{"formula": "diffusive transport of magnesium along the Σ3[1-10](112) symmetric tilt GB in copper (fcc)", "xc": "PBEsol", "remark": "the same calculation in r2SCAN missed its lab check", "[1-10] diffusion activation energy, migration plus any defect formation [eV]": 1.22, "[11-1] diffusion activation energy, migration plus any defect formation [eV]": 1.72, "activation energy difference relative to bulk diffusion, along the easiest direction [eV]": -0.66, "Qgb − Qv + E_seg (minimum over directions, E_seg < 0 for segregation) [eV]": -0.98}